Simulation summary

formula & symmetry & functional & remark & net moment [μB/atom] \\
\hline
orthorhombic LuSBr & Pmmn & r2SCAN+rVV10 & - & 0.00 \\
antiperovskite La$_{3}$InN & - & r2SCAN+rVV10 & - & 0.00 \\
cubic NaBa$_{4}$Al$_{3}$N$_{6}$ & Im$\bar{3}$m & r2SCAN & - & 0.00 \\
B2 YRh & Pm-3m & r2SCAN & - & 0.00 \\
hexagonal CsRb$_{2}$ & P6$_{3}$/mmc & r2SCAN & - & 0.00 \\
tetragonal Ir$_{5}$Zn$_{2}$GeB$_{2}$ & P4/mbm & r2SCAN & - & 0.00 \\
hexagonal ArAs$_{2}$ & P6$_{3}$/mmc & r2SCAN+D4 & - & 0.00 \\
triclinic LiTmCu$_{2}$O$_{4}$ & P$\bar{1}$ & r2SCAN & 4f moments left out & 0.00 \\
trigonal LiPmCu$_{2}$As$_{2}$ & P$\bar{3}$m1 & r2SCAN & 4f moments left out & 0.00 \\
cubic La$_{3}$AlBr$_{3}$ & Pm$\bar{3}$m & r2SCAN+rVV10 & - & 0.00 \\
rhombohedral Er$_{4}$YAl$_{15}$ & R$\bar{3}$m & r2SCAN & 4f moments left out & 0.00 \\
triclinic C$_{4}$H$_{5}$O$_{2}$N$_{3}$ & P1 & HSE06+D3 & - & 0.00 \\
rhombohedral Sn$_{2}$TeI$_{2}$ & R$\bar{3}$m & r2SCAN+rVV10 & - & 0.00 \\
rhombohedral PdTe & R$\bar{3}$m & vdW-DF-cx & - & 0.00 \\
trigonal Pd$_{3}$Bi$_{5}$Sb & P31m & r2SCAN & - & 0.00 \\
hexagonal Zn$_{4}$Al$_{4}$Mo$_{3}$O$_{16}$ & P6$_{3}$mc & r2SCAN & - & 0.00 \\
NaAuIn2 & Cmcm & r2SCAN & - & 0.00 \\
hexagonal Sr$_{3}$Co(CN)$_{3}$ & P6$_{3}$/m & r2SCAN & - & 0.00 \\
oxide argyrodite Li$_{6}$O(PO$_{4}$)Br & - & r2SCAN & - & 0.00 \\
orthorhombic RbAuSe & Cmcm & r2SCAN+rVV10 & - & 0.00 \\
orthorhombic Nb$_{4}$W & Fmmm & r2SCAN & - & 0.00 \\
CuAl2O4 & P-1 & r2SCAN & - & 0.00 \\
orthorhombic GaSnO(BO$_{3}$) & Pnma & r2SCAN & - & 0.00 \\
cubic CaPd$_{3}$P & Pm$\bar{3}$m & PBEsol & - & 0.00 \\
AgBiCdSe3 & P3m1 & r2SCAN & - & 0.00 \\
tetragonal Mg$_{2}$AlSi$_{3}$ & P4/mmm & PBEsol & - & 0.00 \\
CsRuBr3 & P63/mmc, no. 194 & r2SCAN & - & 0.00 \\
rhombohedral BiSb$_{3}$O$_{6}$ & R$\bar{3}$m & r2SCAN+rVV10 & - & 0.00 \\
trigonal Pb$_{2}$GeBr$_{6}$ & P$\bar{3}$1m & rev-vdW-DF2 & - & 0.00 \\
rhombohedral YAgSe$_{2}$ & R$\bar{3}$m & r2SCAN & - & 0.00 \\
tetragonal Cs$_{6}$OS$_{2}$ & I4/m & r2SCAN+rVV10 & - & 0.00 \\
tetragonal Na$_{2}$BaSnS$_{4}$ & I$\bar{4}$2m & vdW-DF-cx & - & 0.00 \\